rhombohedral Zr2CO in R-3m by hybrid DFT (HSE06) (remark: without LO-TO splitting) => top optical phonon 655 cm-1